First-principles data

compound & symmetry & functional & result \\
\hline
Al₃O₃N & R3̄m, no. 166 & r2SCAN meta-GGA & self-trapped hole level depth 2.11 eV; E_ST(h⁺) 0.80 eV \\
manganese iridium phosphide (MnIrP) & Pnma, no. 62 & r2SCAN meta-GGA & compression modulus 166 GPa \\
aluminum niobium chloride (AlNbCl₈) & Cmcm, no. 63 & HSE06 hybrid DFT & theoretical lowest direct bandgap 3.29 eV; theoretical fundamental gap including spin–orbit effects 3.24 eV \\
CsYTiNbO₆F(001) surface & P2₁, no. 4 & r2SCAN meta-GGA & semilocal ionization energy 4.47 eV; EA (semi-local DFT) 0.81 eV \\